Simulation summary

DFT-r2SCAN gives hexagonal scandium copper silver oxide (Sc2CuAgO4) (space group P-6m2) a density of 5.059 g/cm³, a mean distance to the nearest neighbour of 1.994 Å, a lattice constant a of 3.218 Å, a lattice constant c of 11.90 Å and a mean distance from the Sc site to its 6 nearest neighbours of 2.122 Å.
DFT (LDA) gives cubic Ta15Ru intermetallic (space group Pm-3m) a density of states within about 0.4 eV of the Fermi level of 1.177 states/eV per atom.
DFT (LDA) predicts that tetragonal Ca2F2Li2STe (space group P4mm) has a volume of 16.5 Å³ per atom.
DFT-PBEsol predicts that tetragonal PtAgCu6 intermetallic (space group P4/mmm) has a computed band gap of 0.00 eV.
MACE-MPA-0 (machine-learned potential) gives WRu4 (space group I4/m) a shear modulus (Hill average) of 159.4 GPa, a Young's modulus (Hill average) of 411.8 GPa, an elastic constant C11 of 512.1 GPa, an elastic constant C12 of 231.6 GPa, an elastic constant C13 of 249.3 GPa and an elastic constant C33 of 475.2 GPa.
MACE-MPA-0 (machine-learned potential) predicts that tetragonal lithium silver scandium selenide (LiAgSc2Se4) (space group I-4) has a formation energy of -1.20 eV per atom.
PBEsol+DMFT gives FePt6Ni (space group P4/mmm) (+1% biaxial strain in the (001) plane) a largest lasting moment of a d shell in the paramagnet of 2.913 μB and a largest instantaneous moment of a d shell of 3.062 μB.
PBEsol+SOC gives cubic magnesium sulfide (MgS2) (space group Pa-3) (remark: doubtful) a hole mass (harmonic mean over directions) of 0.947 m_e.
HSE06+D3(BJ) predicts that monoclinic C4H8N2Se4 (space group C2/m) has a computed band gap of 0.75 eV.
PET-OMAD-S (machine-learned potential) predicts that rhombohedral lead cadmium selenide (Pb3CdSe4) (space group R-3m) has an elastic constant C44 of 30.22 GPa, a Poisson's ratio (Hill average) of 0.330, a longitudinal speed of sound in a polycrystal of 3.126 km/s, a transverse speed of sound in a polycrystal of 1.574 km/s and an elastic Debye temperature of 175.7 K.
DFT-PBEsol gives tetragonal manganese silver indium telluride (MnAgIn2Te4) (space group I-42m) (+1.5% biaxial strain parallel to (001)) a volume of 33.1 Å³ per atom.
SOGGA predicts that orthorhombic Li3NbS2Se2 (space group Cmm2) (-1.6% biaxial strain parallel to (100)) (remark: doubtful) has a hole mass (harmonic mean over directions) of 1.722 m_e.